Simulation summary

Calculations on tetragonal SrTiO3(001) (SrO termination), clean at the outset, carrying 2.5 adsorbed HBr per nm² (surface unit cell of 1.21 nm²) with r2SCAN+rVV10 (remark: from a provisional projection) yield a mean Br-Sr ICOHP (added Br bonded to 2 Sr) of -0.99 eV and a mean Br-Sr bond order ICOBI (added Br bonded to 2 Sr) of 0.17.